Relaxed structures from a DFT study of these cases:
- an O vacancy with added H near the interface of GeO2 on Ge(001)
- an O vacancy near the interface of GeO2 on Ge(001)

They can include metastable forms and reference structures, such as a clean host or a free molecule. Learned potentials proposed many of the starting structures, and made any amorphous part.

A periodic cell (Ge124H7O62, net moment 1 μB), relaxed in r2SCAN:
193
Lattice="11.3532 0 0 0 11.3532 0 0.4811 -0.3806 28.5721" pbc="T T T"
H 4.313 9.307 0.049
O 4.969 4.837 0.101
O 5.903 0.34 0.522
O 3.137 2.807 0.823
O 8.567 8.26 0.763
H 11.127 5.407 0.978
Ge 7.21 1.309 1.259
Ge 2.031 7.427 1.279
Ge 9.76 9.485 1.298
Ge 1.945 1.646 1.473
Ge 4.261 4.018 1.5
Ge 10.154 4.353 1.506
Ge 3.841 9.18 1.48
Ge 7.409 7.131 1.557
Ge 0.181 8.382 2.636
Ge 2.932 5.624 2.745
Ge 3.025 11.17 2.723
Ge 8.605 11.187 2.654
Ge 5.895 2.74 2.777
Ge 0.15 2.758 2.759
Ge 5.719 8.353 2.829
Ge 8.686 5.604 2.959
Ge 10.057 1.26 4.095
Ge 1.498 9.857 4.148
Ge 4.473 1.243 4.154
Ge 1.53 4.197 4.194
Ge 10.173 7.033 4.229
Ge 7.172 9.85 4.159
Ge 7.237 4.143 4.262
Ge 4.389 6.902 4.262
Ge 3.001 2.714 5.528
Ge 8.68 2.687 5.588
Ge 2.944 8.406 5.575
Ge 8.656 8.444 5.56
Ge 0.095 11.24 5.59
Ge 5.801 5.517 5.683
Ge 0.161 5.582 5.669
Ge 5.835 11.242 5.654
Ge 1.552 1.316 6.968
Ge 10.074 4.129 7.025
Ge 7.253 7 6.998
Ge 4.379 9.809 7.016
Ge 10.046 9.832 7.042
Ge 7.263 1.303 7.053
Ge 4.38 4.09 7.057
Ge 1.578 6.993 7.065
Ge 2.956 -0.106 8.406
Ge 0.153 2.718 8.43
Ge 8.646 5.566 8.42
Ge 5.818 8.393 8.428
Ge 8.654 -0.11 8.487
Ge 5.823 2.701 8.468
Ge 2.986 5.548 8.47
Ge 11.478 8.4 8.452
Ge 1.566 9.821 9.848
Ge 4.37 1.286 9.86
Ge 10.095 1.313 9.882
Ge 1.554 4.122 9.88
Ge 7.235 4.163 9.857
Ge 4.424 6.971 9.874
Ge 10.055 6.968 9.869
Ge 7.217 9.81 9.88
Ge 5.755 -0.146 11.281
Ge 11.514 -0.133 11.279
Ge 2.981 2.708 11.309
Ge 8.67 2.768 11.265
Ge 5.818 5.547 11.309
Ge 11.485 5.548 11.279
Ge 3.002 8.412 11.269
Ge 8.636 8.386 11.298
Ge 7.171 1.353 12.592
Ge 1.589 1.241 12.727
Ge 4.379 4.151 12.746
Ge 10.086 4.152 12.74
Ge 1.577 6.982 12.655
Ge 7.214 6.972 12.738
Ge 10.093 9.806 12.691
Ge 4.377 9.8 12.781
Ge 8.591 -0.061 13.938
Ge 5.789 2.694 14.125
Ge 11.53 2.671 14.097
Ge 2.954 5.599 14.146
Ge 11.554 8.37 14.107
Ge 8.671 5.605 14.15
Ge 5.783 8.36 14.204
Ge 2.957 -0.164 14.255
Ge 10.025 1.242 15.406
Ge 7.3 9.851 15.419
Ge 1.57 4.11 15.517
Ge 7.215 4.156 15.485
Ge 4.439 1.244 15.63
Ge 10.154 6.994 15.565
Ge 4.316 6.992 15.707
Ge 1.528 9.731 15.712
Ge 9.166 8.937 16.698
Ge 10.922 10.791 16.747
Ge 8.858 2.902 16.761
Ge 5.958 -0.174 16.923
Ge 3.257 2.989 16.924
Ge 11.294 5.277 16.892
Ge 5.71 5.39 16.99
O 9.956 4.181 17.251
Ge 2.927 8.367 17.316
O 4.572 4.081 17.363
H 6.815 0.705 17.836
O 11.162 0.305 18.302
H 0.495 5.602 18.259
O 8.434 8.592 18.292
O 8.311 2.313 18.351
Ge 4.544 9.897 18.428
O 2.561 2.636 18.516
O 2.137 7.31 18.599
O 3.836 -0.099 19.324
O 10.7 7.428 19.515
O 1.251 9.619 19.554
O 5.542 8.975 19.688
O 7.016 4.348 19.796
Ge 1.021 7.907 19.836
Ge 9.303 8.462 19.805
Ge 11.374 10.839 19.821
Ge 8.365 3.206 19.852
H 5.229 8.089 19.931
O 9.951 3.901 20.048
Ge 2.858 3.26 20.122
O 4.16 4.429 20.217
O 9.898 10.046 20.309
O 1.408 4.089 20.63
Ge 3.988 0.43 20.979
O 0.623 0.601 20.987
Ge 5.729 4.652 20.983
O 8.075 8.062 20.964
O 3.087 1.894 21.192
O 8.12 2.064 21.156
Ge 6.991 9.506 21.249
O 5.676 0.788 21.293
Ge 11.16 3.917 21.308
O 1.312 7.552 21.522
O 5.876 6.26 21.573
O 3.537 10.435 21.987
Ge 6.666 1.971 22.117
O 10.879 5.385 22.172
O 5.91 3.521 22.299
O 5.689 8.582 22.409
O 10.878 2.648 22.462
Ge 11.504 1.032 22.615
Ge 0.398 6.74 22.81
O 10.31 -0.101 23.158
Ge 4.437 9.591 23.235
Ge 6.049 6.865 23.291
O 10.376 7.578 23.538
O 7.714 6.234 23.573
O 1.496 1.003 23.725
O 7.108 1.525 23.727
O 3.532 2.958 23.792
O 4.494 6.057 23.817
O 1.612 6.345 24.003
O 3.224 8.65 24.025
H 3.871 3.817 24.077
O 5.119 10.83 24.246
Ge 9.172 6.672 24.488
Ge 3.176 6.968 24.537
O 8.023 10.356 24.452
Ge 6.687 0.118 24.647
Ge 2.169 2.326 24.66
Ge 9.642 -0.32 24.773
O 0.951 3.558 24.829
O 5.97 7.992 24.763
O 10.053 5.27 25.081
H 9.603 0.968 25.574
O 10.471 9.726 25.555
O 8.613 7.59 25.881
Ge 11.241 4.345 25.956
O 2.755 1.638 26.153
Ge 6.91 7.865 26.212
O 6.56 0.649 26.304
O 3.118 6.818 26.284
O 1.672 10.261 26.44
O 10.39 3.038 26.779
Ge 11.53 9.472 26.895
O 0.467 7.76 26.98
Ge 2.627 0.198 27.108
O 6.274 6.482 27.074
O 0.909 5.121 27.162
O 6.672 9.3 27.19
Ge 1.764 6.65 27.417
O 4.188 10.843 27.438
Ge 5.933 10.865 27.471
O 8.08 4.325 27.622
Ge 9.335 3.221 28.182
Ge 6.892 5.425 28.325
O 10.79 9.96 28.411
O 8.6 1.636 28.48
O 1.749 0.594 28.565

A periodic cell (Ge124H7O62, charge +3), relaxed in r2SCAN:
193
Lattice="11.3532 0 0 0 11.3532 0 0.4811 -0.3806 28.5721" pbc="T T T"
H 4.296 9.299 0.044
O 4.963 4.82 0.078
O 5.767 0.54 0.561
O 3.127 2.796 0.813
O 8.539 8.215 0.76
H 11.116 5.413 1.008
Ge 7.181 1.349 1.286
Ge 2.006 7.418 1.28
Ge 9.73 9.453 1.275
Ge 1.943 1.62 1.446
Ge 4.245 4.008 1.477
Ge 10.143 4.346 1.503
Ge 3.831 9.159 1.475
Ge 7.411 7.091 1.611
Ge 0.157 8.369 2.648
Ge 8.571 11.167 2.639
Ge 0.131 2.73 2.739
Ge 2.905 5.612 2.742
Ge 3.023 11.152 2.726
Ge 5.877 2.76 2.818
Ge 5.7 8.334 2.841
Ge 8.695 5.571 2.999
Ge 4.459 1.231 4.147
Ge 10.033 1.236 4.07
Ge 1.478 9.849 4.138
Ge 7.152 9.835 4.146
Ge 1.509 4.168 4.17
Ge 10.169 7.018 4.238
Ge 7.219 4.143 4.291
Ge 4.364 6.881 4.257
Ge 2.977 2.696 5.537
Ge 8.665 2.659 5.597
Ge 2.916 8.389 5.579
Ge 8.632 8.425 5.572
Ge 11.42 11.224 5.588
Ge 5.771 5.513 5.706
Ge 0.155 5.558 5.68
Ge 5.816 11.22 5.664
Ge 1.521 1.297 6.957
Ge 7.241 1.279 7.047
Ge 10.057 4.107 7.014
Ge 7.225 6.988 7
Ge 4.354 9.787 7.005
Ge 10.021 9.818 7.032
Ge 4.353 4.072 7.054
Ge 1.56 6.973 7.063
Ge 11.48 2.694 8.444
Ge 8.62 5.544 8.425
Ge 5.788 8.374 8.447
Ge 2.924 11.224 8.408
Ge 5.794 2.678 8.476
Ge 2.96 5.525 8.489
Ge 11.447 8.381 8.46
Ge 8.628 11.217 8.505
Ge 4.337 1.261 9.846
Ge 7.205 4.141 9.846
Ge 1.537 9.799 9.838
Ge 10.068 1.289 9.881
Ge 1.522 4.101 9.88
Ge 4.392 6.949 9.879
Ge 10.023 6.947 9.856
Ge 7.185 9.788 9.881
Ge 2.947 2.678 11.318
Ge 8.635 2.746 11.276
Ge 5.787 5.516 11.324
Ge 11.444 5.529 11.29
Ge 2.959 8.387 11.287
Ge 8.603 8.355 11.31
Ge 5.716 11.185 11.288
Ge 11.488 11.194 11.294
Ge 7.133 1.328 12.576
Ge 1.564 1.214 12.729
Ge 4.343 4.113 12.743
Ge 10.047 4.133 12.74
Ge 7.178 6.942 12.736
Ge 1.526 6.958 12.656
Ge 10.072 9.765 12.682
Ge 4.334 9.781 12.773
Ge 8.558 -0.095 13.916
Ge 5.758 2.648 14.139
Ge 11.5 2.656 14.107
Ge 2.893 5.559 14.142
Ge 11.513 8.34 14.144
Ge 8.632 5.575 14.178
Ge 5.73 8.327 14.196
Ge 2.924 -0.184 14.278
Ge 9.988 1.212 15.366
Ge 7.264 9.815 15.373
Ge 1.525 4.084 15.539
Ge 7.164 4.119 15.482
Ge 10.108 6.961 15.6
Ge 4.426 1.188 15.654
Ge 4.221 6.974 15.658
Ge 1.49 9.724 15.723
Ge 9.104 8.925 16.697
Ge 8.82 2.847 16.756
Ge 10.865 10.783 16.754
Ge 3.229 2.949 16.935
Ge 11.246 5.242 16.948
Ge 5.59 5.359 16.857
Ge 5.962 11.102 16.935
O 9.896 4.145 17.233
Ge 2.867 8.348 17.33
O 4.496 4.079 17.408
H 6.826 0.619 17.848
H 6.18 6.002 18.116
O 11.047 0.314 18.297
O 8.373 2.179 18.34
H 0.401 5.549 18.339
O 8.301 8.666 18.285
Ge 4.597 9.745 18.445
O 2.517 2.539 18.506
O 1.968 7.35 18.566
O 3.951 -0.185 19.284
O 10.572 7.541 19.533
O 1.147 9.694 19.61
O 7.105 4.252 19.678
O 5.355 8.685 19.7
Ge 8.449 3.098 19.822
Ge 0.91 7.979 19.835
Ge 9.179 8.589 19.791
Ge 11.253 10.904 19.846
O 10.021 3.815 20.024
Ge 2.846 3.131 20.117
O 4.139 4.322 20.129
O 9.755 10.135 20.36
O 1.45 3.975 20.719
Ge 5.744 4.522 20.755
Ge 4.117 0.333 20.932
Ge 6.267 7.836 20.863
O 7.991 7.991 20.929
O 0.488 0.727 20.959
O 3.195 1.778 21.169
O 8.183 2.013 21.163
O 5.798 0.631 21.338
Ge 11.173 3.881 21.337
O 5.83 6.203 21.263
O 1.263 7.589 21.502
O 3.616 10.288 21.871
Ge 6.709 1.929 22.091
O 10.877 5.402 22.109
O 5.947 3.504 22.153
Ge 11.454 1.066 22.635
O 10.848 2.698 22.567
O 5.753 8.39 22.56
Ge 0.413 6.722 22.782
O 10.282 -0.084 23.173
Ge 4.444 9.584 23.212
O 10.431 7.557 23.598
O 1.499 0.985 23.68
O 7.081 1.577 23.742
O 7.726 6.342 23.729
O 3.544 2.923 23.767
O 1.692 6.282 23.906
Ge 6.139 7.046 23.86
O 4.65 6.126 23.974
O 3.297 8.625 24.064
O 5.147 10.838 24.156
H 4.069 3.567 24.257
O 8.03 10.384 24.52
Ge 6.692 0.143 24.641
Ge 9.276 6.705 24.628
Ge 3.168 6.947 24.567
Ge 2.197 2.265 24.651
Ge 9.652 -0.291 24.803
O 1.004 3.518 24.874
O 10.084 5.239 25.117
O 6.074 8.252 25.119
O 10.495 9.735 25.538
H 9.644 0.989 25.614
Ge 11.27 4.283 25.986
O 8.746 7.621 26.03
O 2.808 1.549 26.121
O 6.514 0.672 26.293
O 3.099 6.757 26.296
O 1.71 10.169 26.444
Ge 7.106 8.006 26.522
O 10.386 2.991 26.787
O 11.801 7.706 26.914
Ge 11.538 9.429 26.874
Ge 2.668 0.116 27.084
O 0.904 5.075 27.207
O 6.373 6.573 27.194
Ge 1.734 6.619 27.43
O 4.228 10.723 27.368
O 6.915 9.438 27.487
Ge 5.953 10.928 27.522
O 8.081 4.321 27.613
Ge 9.329 3.209 28.18
Ge 6.913 5.391 28.384
O 10.798 9.902 28.397
O 1.795 0.526 28.542
O 8.585 1.634 28.502

A periodic cell (Ge124H7O62, charge +3), relaxed in r2SCAN:
193
Lattice="11.3532 0 0 0 11.3532 0 0.4811 -0.3806 28.5721" pbc="T T T"
O 4.947 4.836 0.066
H 4.28 9.312 0.062
O 5.721 0.588 0.574
O 8.52 8.218 0.744
O 3.117 2.802 0.793
H 11.092 5.413 1.004
Ge 7.163 1.364 1.311
Ge 1.996 7.442 1.319
Ge 9.713 9.45 1.29
Ge 1.94 1.628 1.448
Ge 4.231 4.016 1.473
Ge 10.132 4.347 1.53
Ge 3.822 9.175 1.498
Ge 7.4 7.103 1.631
Ge 8.549 11.163 2.631
Ge 0.127 2.723 2.738
Ge 2.897 5.604 2.736
Ge 0.132 8.38 2.659
Ge 3.006 11.167 2.731
Ge 5.857 2.78 2.816
Ge 5.688 8.333 2.851
Ge 8.681 5.581 3.01
Ge 10.018 1.232 4.072
Ge 4.448 1.238 4.159
Ge 1.499 4.165 4.181
Ge 7.142 9.832 4.163
Ge 1.468 9.854 4.151
Ge 7.206 4.147 4.302
Ge 4.348 6.877 4.266
Ge 10.159 7.018 4.261
Ge 2.965 2.692 5.524
Ge 8.649 2.656 5.581
Ge 2.905 8.385 5.569
Ge 8.622 8.424 5.566
Ge 11.405 11.224 5.584
Ge 0.141 5.545 5.671
Ge 5.758 5.509 5.704
Ge 5.804 11.223 5.651
Ge 1.512 1.294 6.96
Ge 7.233 1.274 7.046
Ge 10.041 4.098 7.016
Ge 7.218 6.985 7.006
Ge 4.346 9.784 7.003
Ge 10.012 9.809 7.038
Ge 4.339 4.061 7.054
Ge 1.549 6.963 7.059
Ge 5.784 2.665 8.449
Ge 11.466 2.688 8.422
Ge 8.61 5.532 8.407
Ge 5.774 8.368 8.426
Ge 11.441 8.365 8.436
Ge 2.915 11.213 8.386
Ge 2.948 5.515 8.462
Ge 8.616 11.211 8.479
Ge 4.332 1.248 9.836
Ge 7.192 4.125 9.831
Ge 1.528 9.782 9.826
Ge 10.059 1.274 9.865
Ge 1.514 4.091 9.868
Ge 4.381 6.933 9.863
Ge 10.021 6.932 9.854
Ge 7.182 9.774 9.871
Ge 8.627 2.729 11.232
Ge 2.934 2.661 11.28
Ge 5.775 5.501 11.284
Ge 11.444 5.51 11.269
Ge 8.602 8.344 11.285
Ge 2.95 8.364 11.25
Ge 5.704 11.16 11.255
Ge 11.477 11.176 11.254
Ge 7.136 1.3 12.548
Ge 1.545 1.196 12.698
Ge 4.326 4.105 12.711
Ge 10.038 4.106 12.707
Ge 7.173 6.914 12.707
Ge 1.522 6.953 12.658
Ge 4.321 9.753 12.748
Ge 10.067 9.762 12.671
Ge 8.568 -0.1 13.896
Ge 5.712 2.605 14.067
Ge 11.481 2.627 14.053
Ge 2.882 5.52 14.133
Ge 8.631 5.557 14.122
Ge 11.505 8.341 14.138
Ge 5.743 8.315 14.15
Ge 2.899 11.129 14.223
Ge 10.015 1.176 15.373
Ge 7.26 3.983 15.407
Ge 7.255 9.808 15.352
Ge 1.488 4.04 15.513
Ge 4.387 1.157 15.589
Ge 10.117 6.899 15.573
Ge 4.204 7.035 15.667
Ge 1.508 9.698 15.749
Ge 5.49 5.164 16.515
Ge 9.149 8.904 16.584
Ge 8.875 2.784 16.791
Ge 10.886 10.754 16.766
Ge 5.948 -0.221 16.869
Ge 3.134 2.838 16.88
Ge 11.244 5.206 16.93
O 4.432 4.022 17.272
O 9.855 4.161 17.267
Ge 2.885 8.348 17.394
H 6.803 0.646 17.796
H 0.431 5.56 18.299
O 10.853 0.238 18.35
O 8.328 2.211 18.382
O 8.37 8.619 18.381
Ge 4.648 9.785 18.425
O 2.453 2.432 18.464
H 7.424 8.851 18.532
O 2.038 7.344 18.667
O 3.991 -0.179 19.294
O 10.614 7.496 19.545
O 5.863 8.898 19.546
O 7.064 4.369 19.615
O 1.1 9.701 19.611
Ge 8.399 3.198 19.82
Ge 0.951 7.983 19.89
Ge 11.186 10.879 19.897
O 9.967 3.918 20.033
O 4.115 4.163 19.973
Ge 9.247 8.469 19.987
Ge 2.772 3.043 20.07
O 9.736 10.043 20.505
O 1.411 3.953 20.645
Ge 5.653 4.568 20.65
Ge 4.127 0.343 20.946
O 5.498 6.299 20.917
Ge 6.257 7.841 20.872
O 0.409 0.74 20.961
O 8.006 7.755 20.969
O 3.092 1.714 21.163
O 8.126 2.17 21.204
O 5.774 0.775 21.33
Ge 11.152 3.921 21.32
O 1.26 7.67 21.572
O 3.727 10.213 21.805
Ge 6.646 2.076 22.125
O 5.903 3.67 22.122
O 10.922 5.46 22.076
O 10.836 2.745 22.554
O 5.792 8.364 22.568
Ge 11.445 1.115 22.652
Ge 0.441 6.741 22.839
O 10.274 -0.019 23.213
Ge 4.483 9.585 23.231
O 1.522 1.023 23.643
O 10.444 7.573 23.625
O 6.974 1.717 23.78
O 3.535 2.969 23.76
O 7.748 6.362 23.768
O 1.743 6.277 23.913
O 4.695 6.156 24.007
Ge 6.18 7.076 23.97
O 3.33 8.633 24.076
O 5.156 10.897 24.1
H 4.093 3.564 24.275
O 8.013 10.503 24.493
Ge 3.197 6.959 24.611
Ge 6.667 0.24 24.656
Ge 2.207 2.283 24.659
Ge 9.305 6.723 24.682
Ge 9.645 -0.228 24.847
O 0.982 3.499 24.893
O 10.127 5.255 25.109
O 6.12 8.332 25.159
O 10.449 9.767 25.56
H 9.653 1.047 25.665
Ge 11.278 4.285 26.026
O 2.849 1.546 26.098
O 8.766 7.653 26.063
O 6.474 0.721 26.311
O 3.127 6.768 26.328
O 1.673 10.224 26.396
Ge 7.136 8.05 26.591
O 10.371 3.01 26.813
O 0.484 7.722 26.831
Ge 11.532 9.441 26.872
Ge 2.667 0.122 27.081
O 0.93 5.094 27.211
O 6.391 6.597 27.19
O 4.224 10.698 27.312
Ge 1.741 6.649 27.465
O 6.955 9.505 27.511
Ge 5.934 10.962 27.545
O 8.078 4.346 27.618
Ge 9.307 3.222 28.215
Ge 6.902 5.402 28.406
O 10.817 9.881 28.406
O 1.798 0.534 28.532
O 8.553 1.647 28.506

A periodic cell (Ge124H7O62, charge +3), relaxed in r2SCAN:
193
Lattice="11.3532 0 0 0 11.3532 0 0.4811 -0.3806 28.5721" pbc="T T T"
H 4.269 9.334 0.049
O 4.924 4.876 0.083
O 5.701 0.639 0.578
O 8.528 8.216 0.722
O 3.129 2.816 0.79
H 11.08 5.412 0.971
Ge 7.164 1.361 1.337
Ge 2.017 7.437 1.314
Ge 9.736 9.432 1.291
Ge 1.946 1.639 1.426
Ge 4.236 4.023 1.488
Ge 10.134 4.358 1.548
Ge 3.83 9.183 1.492
Ge 7.417 7.11 1.646
Ge 8.559 11.151 2.627
Ge 0.136 2.726 2.735
Ge 2.903 5.604 2.75
Ge 0.142 8.364 2.664
Ge 3.003 11.174 2.719
Ge 5.865 2.789 2.828
Ge 5.696 8.342 2.849
Ge 8.695 5.593 3.03
Ge 10.023 1.233 4.066
Ge 1.473 9.855 4.145
Ge 4.447 1.242 4.157
Ge 1.502 4.164 4.187
Ge 7.15 9.832 4.168
Ge 7.213 4.156 4.311
Ge 4.356 6.886 4.268
Ge 10.173 7.021 4.282
Ge 2.968 2.693 5.529
Ge 8.655 2.657 5.581
Ge 2.91 8.391 5.569
Ge 8.628 8.427 5.576
Ge 5.806 11.227 5.649
Ge 11.408 11.224 5.579
Ge 0.148 5.54 5.685
Ge 5.761 5.516 5.709
Ge 1.513 1.293 6.96
Ge 7.234 1.279 7.046
Ge 10.043 4.095 7.023
Ge 7.222 6.988 7.012
Ge 4.348 9.787 7.005
Ge 10.016 9.816 7.042
Ge 4.342 4.066 7.056
Ge 1.556 6.967 7.063
Ge 11.468 2.684 8.426
Ge 8.611 5.531 8.411
Ge 5.776 8.37 8.428
Ge 11.443 8.368 8.438
Ge 2.915 11.214 8.387
Ge 5.786 2.669 8.451
Ge 2.952 5.519 8.466
Ge 8.617 11.218 8.481
Ge 4.329 1.25 9.835
Ge 7.195 4.126 9.836
Ge 1.527 9.785 9.83
Ge 10.061 1.276 9.874
Ge 1.513 4.093 9.866
Ge 4.386 6.934 9.868
Ge 10.021 6.935 9.854
Ge 7.179 9.782 9.867
Ge 8.628 2.734 11.24
Ge 2.929 2.66 11.277
Ge 5.778 5.499 11.29
Ge 11.444 5.511 11.266
Ge 2.952 8.368 11.25
Ge 8.597 8.351 11.276
Ge 5.701 11.165 11.256
Ge 11.474 11.174 11.263
Ge 7.137 1.3 12.55
Ge 1.546 1.198 12.704
Ge 4.327 4.093 12.709
Ge 10.041 4.112 12.712
Ge 7.173 6.927 12.703
Ge 1.519 6.957 12.65
Ge 10.055 9.758 12.673
Ge 4.319 9.758 12.75
Ge 8.551 -0.108 13.902
Ge 5.707 2.592 14.074
Ge 11.476 2.624 14.062
Ge 2.882 5.516 14.114
Ge 8.646 5.586 14.115
Ge 11.49 8.33 14.125
Ge 5.745 8.326 14.152
Ge 2.898 11.131 14.233
Ge 9.998 1.17 15.374
Ge 7.243 4.024 15.373
Ge 7.268 9.793 15.37
Ge 1.488 4.051 15.507
Ge 4.403 1.133 15.622
Ge 10.101 6.935 15.593
Ge 4.181 7.046 15.646
Ge 1.457 9.715 15.721
Ge 5.474 5.186 16.502
Ge 8.85 2.814 16.743
Ge 9.091 8.883 16.691
Ge 10.833 10.737 16.775
Ge 3.152 2.854 16.861
Ge 11.233 5.217 16.915
Ge 5.96 11.085 16.915
O 4.472 4.008 17.3
O 9.872 4.136 17.277
Ge 2.816 8.347 17.339
H 6.788 0.6 17.862
O 8.245 2.284 18.34
H 0.422 5.524 18.294
O 8.295 8.637 18.307
O 10.898 0.253 18.352
Ge 4.563 9.746 18.41
O 2.466 2.469 18.462
O 1.985 7.297 18.587
O 3.888 -0.208 19.28
O 10.557 7.43 19.576
O 1.083 9.627 19.554
O 7.02 4.432 19.661
O 5.283 8.661 19.731
Ge 8.378 3.232 19.784
Ge 0.895 7.914 19.827
Ge 9.176 8.493 19.796
Ge 11.202 10.831 19.877
O 4.009 4.356 20.019
Ge 2.745 3.099 20.051
O 9.905 3.999 20.061
O 9.746 10.008 20.463
O 1.362 3.943 20.663
Ge 5.601 4.443 20.657
Ge 4.088 0.333 20.908
O 7.951 7.801 20.89
Ge 6.242 7.945 20.92
O 0.554 0.627 20.954
O 8.096 2.149 21.127
O 3.258 1.839 21.153
O 5.784 0.602 21.304
Ge 11.102 3.907 21.338
O 5.573 6.217 21.288
O 1.286 7.558 21.495
O 3.589 10.31 21.887
Ge 6.651 1.929 22.058
O 5.778 3.468 22.072
H 5.021 6.22 22.132
O 10.901 5.386 22.209
O 10.761 2.627 22.451
Ge 11.55 1.079 22.614
O 5.823 8.483 22.611
Ge 0.468 6.719 22.812
O 10.455 -0.102 23.234
Ge 4.419 9.658 23.25
O 1.672 1.145 23.538
O 6.974 1.664 23.732
O 10.54 7.59 23.67
O 1.807 6.241 23.847
O 4.787 6.293 23.826
O 7.814 6.494 23.78
O 3.406 3.467 24.005
Ge 6.277 7.235 24.028
O 3.331 8.637 24.095
O 5.166 10.912 24.141
H 4.306 3.209 24.237
O 8.083 10.492 24.42
Ge 6.723 0.195 24.65
Ge 3.23 6.937 24.569
Ge 2.199 2.394 24.668
Ge 9.371 6.785 24.725
Ge 9.712 -0.235 24.823
O 0.793 3.395 24.857
O 10.075 5.274 25.186
O 6.15 8.408 25.27
H 9.677 1.069 25.596
O 10.443 9.773 25.625
O 2.933 1.572 26.018
Ge 11.246 4.285 26.048
O 8.814 7.697 26.11
O 6.569 0.69 26.302
O 3.217 6.702 26.276
O 1.692 10.296 26.338
O 0.608 7.736 26.745
Ge 7.2 8.075 26.688
O 10.361 3.019 26.865
Ge 11.606 9.445 26.866
Ge 2.709 0.172 27.037
O 0.995 5.08 27.15
O 6.437 6.608 27.214
O 4.26 10.732 27.268
Ge 1.817 6.628 27.426
O 7.001 9.53 27.6
Ge 5.964 10.98 27.558
O 8.046 4.312 27.65
Ge 9.292 3.216 28.259
Ge 6.905 5.399 28.44
O 10.938 9.829 28.432
O 1.826 0.593 28.474
O 8.569 1.626 28.534
